DFT results

At the HSE06 hybrid DFT level, monoclinic Al2Ga4O9 in C2/m, no. 12 shows an enthalpy of formation of -2.35 eV atom⁻¹.
According to r2SCAN meta-GGA, Ti2CN in P4/mmm has a surface energy for the energetically favored orientation and termination of 1.38 J m-2 and an electron work function for the energetically most favorable surface orientation and termination of 2.91 eV.
According to r2SCAN meta-GGA, cubic IrSe2(210) in Pa-3, no. 205 has a surface energy σ of 0.51 J m-2.
At the r2SCAN meta-GGA level, the (11-22) surface of Y3Zr2Sn3 in P63/mcm shows a surface energy σ of 1.35 J m-2.
According to DFT (PBEsol), orthorhombic AgLa2Pd5S8 in Pmmm, no. 47 has a net spin moment of 0.00 μB/atom.
At the r²SCAN+rVV10 level, La5RhTe4 in R-3m shows a theoretical density of 6.73 g/cc, an E_hull (compound itself excluded from the hull) of 26 meV per atom, an energy of cohesion of 5.30 eV atom⁻¹ and a DOS at the Fermi level of 0.52 per eV per atom.
At the r2SCAN meta-GGA level, Cs2Li2SiO4 in P-1 shows a cell volume per atom of 16.0 Å³ per atom.
At the r2SCAN meta-GGA level, triclinic Ga5Hg4KS6Se6(101) in P1, no. 1 (another cut) shows a surface energy σ of 0.38 J m-2.
According to r2SCAN meta-GGA, triclinic Cd6Cs4S9 in P1, no. 1 has a cell volume per atom of 30.0 Å³ per atom.
According to self-consistent phonons (a learned potential corrected by r²SCAN+U+rVV10, on DFT's structure as the potential relaxed it when warm), monoclinic F24Ge6MoNbTi in C2/c, no. 15 (temperature: 300) has a lowest static phonon frequency in the supercell at 300 K (SCPH, potential corrected to r2SCAN+U) of -59 cm⁻¹, a static frequency ω of the lowest-lying zone-boundary phonon that doubles the unit cell, calculated by SCPH at 300 K with a potential corrected to the r2SCAN+U level of -58 cm⁻¹, a static phonon frequency ω of the lowest-lying optical Γ mode at 300 K via SCPH with an r2SCAN+U-corrected ML force field of -59 cm⁻¹, a static phonon frequency ω of the lowest-lying q = 0 optical mode, if polar, calculated by SCPH at 300 K with a potential corrected to the r2SCAN+U level of -59 cm⁻¹, a SCPH anharmonicity parameter σ at T = 300 K with zero-point effects in an r2SCAN+U-corrected interatomic potential of 0.39 and a degree of anharmonicity σ at 300 K excluding zero-point motion (SCPH, potential corrected to r2SCAN+U) of 0.40.
According to r²SCAN+rVV10, hexagonal C4CaHg in P6/mmm, no. 191 (remark: with most of the surface rearranged) has an elongation of the crystal's equilibrium form of 1, a flatness of the Wulff polyhedron of 3.26, a mean specific surface energy of the Wulff polyhedron of 0.95 J m-2 and a formation energy at a particle size of 5 nm of -0.044 eV atom⁻¹.
According to r2SCAN meta-GGA, orthorhombic BaN2Si(010) in Cmce, no. 64 (remark: on (010), O next to Ba, H to Ba and N) has a r2SCAN H2O* dissociation barrier of 0.03 eV and a transition-state energy ETS for dissociative adsorption of H2O (r²SCAN) of -0.84 eV.
According to HSE06 hybrid DFT, ScInHfO5 in Pnma has a net spin moment of 0.00 μB/atom.
According to r2SCAN meta-GGA, rhombohedral Cl6LuSc in R-3, no. 148 has a cell volume per atom of 25.7 Å³ per atom.
At the r²SCAN+rVV10 level, tetragonal Ag8Li2Mg5Pb5S20(121) in I-4, no. 82 shows a surface energy σ of 0.60 J m-2.
At the r²SCAN+U+rVV10 level, orthorhombic CuO4Re in Cmcm, no. 63 shows an enthalpy of formation of -1.48 eV atom⁻¹.